theta-Al₂O₃ [C2/m], Mg_Al–Si_Al complex, C1 geometry, q = 0
functional: HSE06 at r²SCAN's lattice
average Si–O bond length over 4 bonds to the defect Si: 1.641 angstrom